{"compound": "Au3Cu3Pt2", "space_group": "Immm", "method": "DFT-r2SCAN", "average Bader volume per Pt atom [Å^3]": 16.6, "average Bader volume per Cu atom [Å^3]": 10.9, "average Bader volume per Au atom [Å^3]": 17.5}
{"compound": "Cu2Zn3Al", "space_group": "Fddd", "method": "DFT-r2SCAN", "average Bader volume per Cu atom [Å^3]": 14.3, "average Bader volume per Zn atom [Å^3]": 13.6, "average Bader volume per Al atom [Å^3]": 9.2}
{"compound": "AlNi4Y4", "space_group": "C2/m", "method": "DFT-r2SCAN", "average Bader volume per Y atom [Å^3]": 16.8, "average Bader volume per Ni atom [Å^3]": 23.0, "average Bader volume per Al atom [Å^3]": 14.9}
{"compound": "MgNi2SbO6", "space_group": "R3", "method": "r2SCAN+U", "average Bader volume per Mg atom [Å^3]": 4.7, "average Bader volume per Ni atom [Å^3]": 8.3, "average Bader volume per Sb atom [Å^3]": 9.1, "average Bader volume per O atom [Å^3]": 12.1}
{"compound": "F9HgK3Mg2", "space_group": "P-3m1", "method": "DFT-r2SCAN", "average Bader volume per K atom [Å^3]": 18.7, "average Bader volume per Mg atom [Å^3]": 4.4, "average Bader volume per Hg atom [Å^3]": 16.9, "average Bader volume per F atom [Å^3]": 14.7}
{"compound": "C4H11NO2S", "space_group": "Pmn2_1", "method": "r2SCAN+rVV10", "average Bader volume per C atom [Å^3]": 8.7, "average Bader volume per H atom [Å^3]": 5.8, "average Bader volume per O atom [Å^3]": 17.5, "average Bader volume per N atom [Å^3]": 17.4, "average Bader volume per S atom [Å^3]": 5.5}
{"compound": "Ag2InMnSe4", "space_group": "I-4", "method": "r2SCAN+rVV10", "average Bader volume per Ag atom [Å^3]": 23.0, "average Bader volume per Mn atom [Å^3]": 14.6, "average Bader volume per In atom [Å^3]": 20.9, "average Bader volume per Se atom [Å^3]": 31.7}
{"compound": "CoCu3F12Fr2", "space_group": "C2/m", "method": "r2SCAN+U", "average Bader volume per Fr atom [Å^3]": 39.6, "average Bader volume per Cu atom [Å^3]": 7.8, "average Bader volume per Co atom [Å^3]": 7.4, "average Bader volume per F atom [Å^3]": 13.6}
{"compound": "CrI4Tl", "space_group": "C2/c", "method": "r2SCAN+U+rVV10", "average Bader volume per Tl atom [Å^3]": 34.9, "average Bader volume per Cr atom [Å^3]": 11.7, "average Bader volume per I atom [Å^3]": 44.7}
{"compound": "SbSc3", "space_group": "Pmmn", "method": "DFT-r2SCAN", "average Bader volume per Sc atom [Å^3]": 17.2, "average Bader volume per Sb atom [Å^3]": 38.2}
{"compound": "CeCo2Cs2O6", "space_group": "R-3m", "method": "r2SCAN+U", "average Bader volume per Cs atom [Å^3]": 32.7, "average Bader volume per Ce atom [Å^3]": 16.0, "average Bader volume per Co atom [Å^3]": 13.4, "average Bader volume per O atom [Å^3]": 17.1}
{"compound": "Br6Cs3La", "space_group": "C2/c", "method": "r2SCAN+rVV10", "average Bader volume per Cs atom [Å^3]": 39.6, "average Bader volume per La atom [Å^3]": 21.6, "average Bader volume per Br atom [Å^3]": 43.4}
{"compound": "AsCoY2", "space_group": "Amm2", "method": "DFT-r2SCAN", "average Bader volume per Y atom [Å^3]": 16.7, "average Bader volume per Co atom [Å^3]": 25.0, "average Bader volume per As atom [Å^3]": 28.2}
{"compound": "Ag4Ga4Mg", "space_group": "C2/m", "method": "DFT-r2SCAN", "average Bader volume per Mg atom [Å^3]": 6.1, "average Bader volume per Ag atom [Å^3]": 20.7, "average Bader volume per Ga atom [Å^3]": 17.8}
{"compound": "AsNaS2", "space_group": "P2_1/c", "method": "DFT-r2SCAN", "average Bader volume per Na atom [Å^3]": 9.6, "average Bader volume per As atom [Å^3]": 21.4, "average Bader volume per S atom [Å^3]": 31.8}
{"compound": "ZrVCl6", "space_group": "P-31c", "method": "r2SCAN+U+rVV10", "average Bader volume per Zr atom [Å^3]": 11.6, "average Bader volume per V atom [Å^3]": 11.1, "average Bader volume per Cl atom [Å^3]": 29.0}